We ran PET-MAD-S 1.6 (machine-learned potential) on KNa4Br5 in R-3m and found that its formation energy is -1.94 eV per atom. We ran SevenNet-0 (machine-learned potential) on Sc4Se4TeS in C2/m, monoclinic and found that its bulk modulus is 40 GPa. We ran r²SCAN on Hf2NbSe2Te4 in P3m1, trigonal and found that its density of states within about 0.2 eV of the Fermi level is 0.370 states/eV per atom. We ran LDA on Mn2NiAl3 in P4/mmm and found that its magnetic moment is 0.67 μB per atom. We ran rVV10 on WPt3S8 in P-3m1 (remark: without LO-TO splitting) and found that its highest zone-center phonon is 335 cm⁻¹. We ran rVV10 on Hf3Sn2SSe9 in P3m1, trigonal and found that its volume is 26.1 Å³ per atom. We ran HSE06 on Sr2MgCrO6 in I4/m, tetragonal (remark: doubtful) and found that its calculated band gap is 1.45 eV. When silver thioarsenate (Ag3AsS4) in I-42m, tetragonal is calculated with HISS, the calculated smallest direct gap is 2.286 eV.